DFT results

With r2SCAN meta-GGA, we obtain for an O atom (bonded to 1 In, 1 Ga and 1 Zn at 1.82 to 2.11 Å) in amorphous InGaZnO4 (defect-free, quenched sample 1) (remark: such values missed their lab check; a learned potential made the glass) a C_Q(¹⁷O) of 4.14 MHz and a η$_{Q}$ of 0.67.
With HSE06 on r2SCAN geometries, we obtain for an O atom (bonded to 1 In, 1 Ga and 2 Zn; 3.17 Å from the defect) at an O vacancy holding one H (charge +1; as H on metal; the missing O was bonded to 1 In and 2 Ga; nearest metals In at 1.9 Å, Ga at 2.4 Å, Ga at 2.7 Å, Zn at 3.2 Å and Zn at 3.3 Å) in amorphous multicomponent oxide with In, Ga and Zn cations in a mole ratio of 2:1:1 (remark: such values missed their lab check; a learned potential made the glass) a C_Q(¹⁷O) of 3.03 MHz.
Calculations on an O atom (bonded to 1 In and 3 Zn; 3.22 Å from the defect) at an O vacancy holding two H (charge +2; as one H on metal and a hydroxyl; the missing O was bonded to 4 In; nearest metals In at 1.9 Å, In at 2.2 Å, In at 2.3 Å, In at 2.3 Å and Zn at 3.5 Å) in a-In-Zn-O (cation ratio In:Zn = 1:1) with LAK on r2SCAN geometries (remark: such values missed their lab check; a learned potential made the glass) yield a C_Q(¹⁷O) of 2.04 MHz.
Calculations on an O atom (bonded to 4 In; 2.75 Å from the defect) at interstitial H (charge +1; as a hydroxyl; nearest metals Ga at 2.4 Å, In at 2.6 Å, In at 2.9 Å, In at 3.1 Å and In at 3.3 Å) in amorphous multicomponent oxide with In, Ga and Zn cations in a mole ratio of 10:1:1 with LAK on r2SCAN geometries (remark: such values missed their lab check; a learned potential made the glass; includes a lasting rearrangement of the glass) yield a C_Q(¹⁷O) of 0.85 MHz.
With LAK on r2SCAN geometries, we obtain for an O atom (bonded to 1 In and 2 Zn; to 1 In and 3 Zn without the defect; 2.44 Å from the defect) at an O vacancy (charge 0; the missing O was bonded to 1 Ga and 3 Zn; nearest metals Zn at 1.5 Å, Ga at 1.6 Å, Zn at 2.2 Å, Zn at 2.6 Å and Zn at 2.8 Å) in amorphous multicomponent oxide with In, Ga and Zn cations in a mole ratio of 1:1:4 (remark: such values missed their lab check; a learned potential made the glass; includes a lasting rearrangement of the glass; the sign means little, as η is near 1) a C_Q(¹⁷O) of 4.32 MHz.
With LAK on r2SCAN geometries, we obtain for an O atom (bonded to 1 In, 1 Ga and 2 Zn; 2.85 Å from the defect) at an O vacancy holding one H (charge -1; as H on metal; the missing O was bonded to 1 Ga and 2 Zn; nearest metals Ga at 1.8 Å, Zn at 2.0 Å, Zn at 2.6 Å, Zn at 3.2 Å and Zn at 3.7 Å) in amorphous multicomponent oxide with In, Ga and Zn cations in a mole ratio of 1:1:2 (remark: such values missed their lab check; a learned potential made the glass; it may ionize in a larger cell; metals trap two of the electrons, and in HSE06 such forms are almost never as stable as charge +1; includes a lasting rearrangement of the glass) a C_Q(¹⁷O) of -2.97 MHz.
With HSE06 on r2SCAN geometries, we obtain for an O atom (bonded to 2 Ga and 1 Zn; 2.47 Å from the defect) at an O vacancy (charge +2; the missing O was bonded to 1 In and 3 Ga; nearest metals Ga at 2.2 Å, In at 2.3 Å, Ga at 2.5 Å, Ga at 2.6 Å and Ga at 3.0 Å) in amorphous multicomponent oxide with In, Ga and Zn cations in a mole ratio of 1:3:2 (remark: such values missed their lab check; a learned potential made the glass) a C_Q(¹⁷O) of -5.99 MHz.
With r2SCAN meta-GGA, we obtain for an O atom (bonded to 3 In and 1 Zn at 1.95 to 2.23 Å) in amorphous multicomponent oxide with In, Ga and Zn cations in a mole ratio of 5:1:3 (quenched structure 2, no defects) (remark: such values missed their lab check; a learned potential made the glass) a C_Q(¹⁷O) of 2.04 MHz and a η$_{Q}$ of 0.68.
With r2SCAN meta-GGA, we obtain for an O atom (bonded to 1 Ga and 3 Zn; 3.95 Å from the defect) at an O vacancy holding one H (charge -1; as H on metal; the missing O was bonded to 2 Ga and 2 Zn; nearest metals Ga at 1.3 Å, Zn at 1.8 Å, Zn at 2.0 Å, Zn at 3.1 Å and Ga at 3.6 Å) in amorphous multicomponent oxide with In, Ga and Zn cations in a mole ratio of 1:3:6 (remark: such values missed their lab check; a learned potential made the glass; metals trap two of the electrons, and in HSE06 such forms are almost never as stable as charge +1; includes a lasting rearrangement of the glass) a C_Q(¹⁷O) of -2.65 MHz and a η$_{Q}$ of 0.30.
Calculations on an O atom (bonded to 2 In and 2 Zn; 3.72 Å from the defect) at interstitial H (charge -1; as a hydroxyl; nearest metals Zn at 2.6 Å, In at 2.6 Å, In at 2.7 Å, Ga at 2.8 Å and Ga at 3.1 Å) in amorphous multicomponent oxide with In, Ga and Zn cations in a mole ratio of 4:2:3 with LAK on r2SCAN geometries (remark: such values missed their lab check; a learned potential made the glass; it may ionize in a larger cell; metals trap two of the electrons, and in HSE06 such forms are almost never as stable as charge +1; the sign means little, as η is near 1) yield a C_Q(¹⁷O) of 2.36 MHz.
Calculations on an O atom (bonded to 1 In and 2 Ga; 2.89 Å from the defect) at an O vacancy holding one H (charge +1; as H on metal; the missing O was bonded to 3 In and 1 Ga; nearest metals Ga at 1.8 Å, In at 2.3 Å, In at 2.4 Å, Ga at 3.2 Å and In at 3.3 Å) in a-In-Ga-O (cation ratio In:Ga = 1:1) with r2SCAN meta-GGA (remark: such values missed their lab check; a learned potential made the glass) yield a C_Q(¹⁷O) of 3.67 MHz and a η$_{Q}$ of 0.56.
With LAK on r2SCAN geometries, we obtain for an O atom (bonded to 1 In and 2 Ga; 2.84 Å from the defect) at an O vacancy (charge 0; the missing O was bonded to 2 In and 1 Ga; nearest metals Ga at 1.6 Å, In at 2.0 Å, In at 2.2 Å, Ga at 3.0 Å and In at 3.5 Å) in a-In-Ga-O (cation ratio In:Ga = 3:1) (remark: such values missed their lab check; a learned potential made the glass) a C_Q(¹⁷O) of 6.02 MHz.